PBE0 gives EuGeLi2S4 (I-42m, No. 121) (geometry optimized with r2SCAN) a theoretical direct band gap of 2.92 eV.